First-principles data

LaYO3 in P3m1 (+2% uniaxial strain along [11-20]) was studied in PET-OMAD-S+D3(BJ) (machine-learned potential), where its average volume per atom equals 14.6 Å³ per atom.